When Zr4Si4Te2SeS [Ama2] is calculated with GGA-PBEsol, the density is 6.052 g/cm^3, the mean nearest-neighbour distance is 2.676 Å, the a-axis length is 7.207 Å, the b is 7.229 Å and the cell parameter along the c axis is 17.77 Å.

We ran GGA-PBEsol on La2Cu2Mg [Immm] and found that its computed VBM–CBM gap is 0.0 eV.

When Au7Ni [I4/mmm] is calculated with HSE06 hybrid DFT, the mean density of states in a window of roughly ±0.2 eV centred on EF is 0.335 states/eV per atom, the isotropic shear modulus μ (Hill approximation) is 22.52 GPa, the Young's modulus (Voigt–Reuss–Hill average) is 64.34 GPa, the c11 is 165.4 GPa, the c12 is 139.2 GPa and the c13 is 144.2 GPa.

We ran MGGAC on GaAl2Bi3 [P3m1] and found that its harmonic average of the effective mass of holes over crystal directions is 0.052 m_0.

When Mg2YSbO6 [R3] (+2.4% shear strain between [0001] and [1-100]) is calculated with HSEsol, the computed VBM–CBM gap is 5.2 eV.

We ran CHGNet 0.3.0 (machine-learned potential) on V5Pd [P4/mmm] and found that its cell volume per atom is 14 Å³/atom.

When Mn2V3GaS8 [R-3m] is calculated with MACE-MPA-0 (machine-learned potential) (remark: not the ground state), the formation enthalpy is -0.7 eV atom⁻¹.

When Ta2Co [I4/mcm] (+3% uniaxial strain along [110]) is calculated with mTASK (remark: doubtful: the average over energy may be far from the value at the Fermi level itself, and can even change the other way), the mean density of states in a window of roughly ±0.2 eV centred on EF is 0.776 states/eV per atom.

We ran GGA-PBEsol on Sr2Pd4As3 [I-4m2] (at 2 GPa) and found that its mean density of states in a window of roughly ±0.2 eV centred on EF is 0.468 states/eV per atom.

When ScCrO4 [Cmcm] is calculated with DFT-LDA (remark: doubtful: it includes the strain energy of another functional's geometry), the energy difference ΔE with respect to the I41/amd phase is 44.32 meV/atom.

When CdCuZn2O4 [P2/m] (at 4 GPa) is calculated with r2SCAN meta-GGA, the mean density of states in a window of roughly ±0.2 eV centred on EF is 0.415 states/eV per atom.

When Ca2Co3As4 [P4mm] is calculated with r2SCAN meta-GGA, the formation enthalpy is -0.6 eV atom⁻¹.

When TaZr2TiN2 [Amm2] is calculated with mBEEF, the cell volume per atom is 14 Å³/atom.

When Pt8Sn [I4/mmm] (-1.6% biaxial strain in the (110) plane) is calculated with PET-OMat-S (machine-learned potential), the energy relative to the unstrained structure is 2.980 meV/atom and the mean biaxial stress (tension positive) is -2.204 GPa.

When C6Cl4O2 [P2_1/c] (+0.75% biaxial strain in the (001) plane) is calculated with HSE06+D3 (remark: doubtful), the electron effective mass is 4.69 m_0.

When MnCoPtAu6 [Cm] is calculated with r2SCAN meta-GGA, the formation enthalpy is -0.1 eV atom⁻¹.

When TaMn4Au [F-43m] is calculated with MACE-MPA-0 (machine-learned potential), the cell volume per atom is 13 Å³/atom.

We ran DSH on C10H8ClN3 [P-1] and found that its computed min. direct gap is 5.407 eV.

We ran MACE-MPA-0 (machine-learned potential) on Hf3Sc3Rh4In6 [Amm2] and found that its formation enthalpy is -0.6 eV atom⁻¹.

When Ca2IrInO6 [C2/m] is calculated with DFT-LDA (remark: doubtful: the cells may be in different spin or electronic states, so their differences needn't come from the stated change), the mean density of states in a window of roughly ±0.2 eV centred on EF is 0.637 states/eV per atom.

When YCuF6 [R-3m] is calculated with r2SCAN meta-GGA (remark: without LO-TO splitting), the top zone-centre optical mode is 607 cm^-1.

We ran mBJ on ordered Rb2Zn0.5Cd0.5Ge0.5Sn0.5 [Cm] and found that its electron effective mass is 0.80 m_0.

When MoRu2 [C2/m] (+3% uniaxial strain along [100]) is calculated with r2SCAN+rVV10, the mean density of states in a window of roughly ±0.2 eV centred on EF is 0.797 states/eV per atom.

When Cs2LiNF6 [Fm-3m] (at 9 GPa) is calculated with GGA-PBEsol, the electron effective mass is 1.80 m_0.